Calculated properties

CrTiF6 in #139 was studied in r2SCAN+U, where its conduction-band effective mass parallel to the ab plane equals 37 m_0.